Simulation summary

When Au₄In₃Sn₃ [P2/c] is calculated with hybrid DFT (HSE06), the atomic volume is 24.0 Å^3/atom.

We ran hybrid DFT (HSE06) on Zr₄WGe₃ [I4/mcm] and found that its atomic volume is 18.3 Å^3/atom.